According to r²SCAN+rVV10, PbSb₂O₆ (lead metaantimonate) [P3̄1m, trigonal] has an E_form of -1.67 eV/atom.
At the r2SCAN level, neutral antisite indium on the aluminum sublattice (In_Al) in InAlNSb [R3m, rhombohedral] (28-atom supercell, referenced to the pure elements) shows a ΔE_f of 1.37 eV.
According to r²SCAN+SOC, a bismuth atom occupying a tantalum lattice site (Bi_Ta) in Ta₃CN₂ [R32, rhombohedral] (1 in every 12 substituted) has a density of states within about 0.4 eV of the Fermi energy of 0.270 states/eV per atom.
At the r²SCAN+rVV10 level, a sheet of 1T-tin(IV) selenide (2 monolayers) shows a valence band maximum below the vacuum level of 6.27 eV.
At the PBEsol level, the (010) surface plane of Rh₂Sn [Pnma, orthorhombic] (slab thickness = 4.2 Å) shows a mean nearest-neighbour (NN) spacing of 2.636 Å, a slab thickness d between the centres of the outermost atoms of 2.683 Å and a smallest interatomic separation of 2.610 Å.
According to PBEsol, the (112̄0) surface plane of 2H-silicon carbide [P6₃mc, hexagonal] (10.8 Å film with H-terminated surfaces) has a valence band maximum below the vacuum level of 5.03 eV.
According to AM05, SnSi3Ge4 [Pm] has a calculated E_LUMO − E_HOMO of 0.000 eV.
According to r2SCAN, HgZn₅Te₆ [Cm, monoclinic] has a calculated band-gap energy of 1.30 eV.
According to HSE06@PBE, the (001) surface of BiPO4 [Cmcm] (7.2 Å film) has a calculated band-gap energy of 5.57 eV. Experimentally, bulk BiPO4 (phase not stated) has a band gap of 3.7 eV.
At the WC level, the (001) surface plane of rock-salt silver(I) chloride (slab thickness = 21.8 Å) (remark: doubtful: it includes the strain energy of another functional's geometry) shows a surface energy γ of 0.22 J/m^2.
At the LDA level, the (110) surface plane of MoGeSi [I4mm, tetragonal] (slab thickness = 6.8 Å) shows a mean nearest-neighbour (NN) spacing of 2.553 Å, a slab thickness d between the centres of the outermost atoms of 4.818 Å and a smallest interatomic separation of 2.497 Å.
According to r2SCAN, a tantalum atom occupying an iridium lattice site (Ta_Ir) (site 1 of 2) in RuIr₃O₈ [Cmmm, orthorhombic] (1 in every 6 substituted) has a density of states within about 0.4 eV of the Fermi energy of 0.418 states/eV per atom.